We ran r2SCAN+rVV10 on the etch step (*O)3Si(OH) + HCl(g) → (*O)2SiCl(OH) + *OH (HCl breaking the Si-O back bond) on α-cristobalite SiO₂(101) with 4.9 single Si-OH groups per nm² (cell area 1.63 nm²) (remark: not checked against measurements) and found that its adsorption energy before reaction (negative if bound) is -0.43 eV, its reaction energy (from the separated reactants to the product) is 0.82 eV and its reaction energy (from the separated reactants to the product, at the best site found) is 0.02 eV.
When the reaction CH3CH(CH2)OH* → CH3C(CH2)OH* + H* on Ir(111) is calculated with RPBE//rev-vdW-DF2, the activation barrier from the adsorbed reactant is 0.44 eV.
We ran ωB97M-V without VV10//ωB97X-D3(BJ) on gaseous Fe(CO)4 (name: tetracarbonyliron) (remark: a ground state's spin is unsure) and found that its dipole moment is 1.10 D.
When CH₂CHCH₂/CoSi(100), Co/Si-terminated surface (A = 1.17 nm²) is calculated with rev-vdW-DF2 (remark: not checked against measurements; lies above a mixture of thinner and denser layers in rev-vdW-DF2), the mean formation energy per adsorbate (6.0 per nm², against CH4(g) and H2(g)) is 2.83 eV.
When Cu at the (11-24)[1-100] symmetric tilt grain boundary in hcp Ru (one solute atom per 0.65 nm²) is calculated with RPBE (remark: only its sign in r2SCAN was checked against measurements), the Rice-Wang change in the work of separation per solute atom (negative if embrittling) (solute at its most stable site on either fracture surface) is -0.96 eV.
We ran RPBE//rev-vdW-DF2 on H atom transfer from adsorbed N(CH₃)₃ to the Al-terminated Al₃Ti(110) surface, leaving CH₃N(CH₂)CH₃* (remark: not checked against measurements) and found that its reaction energy (each species adsorbed separately) is 0.49 eV.
We ran HSE06 (relaxed in HSE06) on low-density amorphous InGaZnO₄ (4.75 g/cm³) containing one interstitial O₂ molecule (cavity-adjacent position occupied in the 0 charge state by spin-triplet O₂, with a 2.49 Å Zn–O bond and the second O uncoordinated by metal) (remark: a learned potential made the glass; not checked against measurements, and a related check on crystals missed; one site in one model) and found that its transition level below conduction band (-1/-2) is -0.20 eV.
When the BCl₂(OH₂) + Cl⁻ channel of DEA to gaseous BCl₃(OH₂) is calculated with r2SCAN-D4//ωB97X-D3(BJ) (remark: not checked against measurements), the thermochemical threshold energy at 0 K is 1.22 eV.